Computed values

trigonal NiMnS2O8 (#164) was studied in PBEsol, where its stiffness matrix element C44 equals 27.00 GPa, its largest on-site spin moment equals 4.461 μB, its ν (Hill average) equals 0.338, its aggregate compressional wave velocity V_P equals 6.422 km/s, its isotropic aggregate V_S equals 3.181 km/s and its Θ_D (elastic) equals 472.4 K. trigonal W4NbSi3C8 (#156) was studied in HSE06, where its density of states within about 0.4 eV of the Fermi energy equals 0.345 states/eV per atom. Within mBEEF, orthorhombic Au2SrGeS2Se2 (#18) is found to have a conduction-band effective mass of 0.37 m_e. Li2RaGeSe4 (I-42m) (-2.4% uniaxial strain along [100], other dimensions held) was studied in PET-MAD-S 1.6 (machine-learned potential), where its strain energy equals 2.798 meV per atom and its longitudinal stress in uniaxial tension (+) or compression (−) equals -1.433 GPa. Within HSE12, hexagonal AuAgCs2S2 (#187) is found to have a calculated band gap of 0.65 eV. Cd3Hg3S4Te2 (P3m1) was studied in SOGGA, where its volume per atom equals 27.7 Å³ per atom. Within r2SCAN, tetragonal Ni2Ge (#129) (-1% biaxial strain in the (001) plane) is found to have a strain energy of 2.157 meV per atom and a mean in-plane stress (negative in compression) of -2.854 GPa. Within r2SCAN, orthorhombic AgRu5MoW (#38) (+0.8% biaxial strain in the (001) plane) (remark: doubtful: the average over energy may be far from the value at the Fermi level itself, and can even change the other way) is found to have a density of states within about 0.2 eV of the Fermi energy of 0.744 states/eV per atom. Within r2SCAN+SOC, tetragonal Al5AgCu4 (#123) (+2.4% uniaxial strain along [110]) is found to have a density of states within about 0.2 eV of the Fermi energy of 0.294 states/eV per atom. Co4Pd3Ni3 (P3m1) was studied in r2SCAN, where its magnetic moment per atom equals 1.09 μB/atom. rhombohedral VIn3O7 (#160) was studied in r2SCAN, where its formation energy equals -2.05 eV per atom. tetragonal AlAgYLa (#99) was studied in PET-OMat-S (machine-learned potential), where its stiffness matrix element C44 equals 32.82 GPa, its ν (Hill average) equals 0.321, its aggregate compressional wave velocity V_P equals 3.754 km/s, its isotropic aggregate V_S equals 1.926 km/s and its Θ_D (elastic) equals 217.5 K.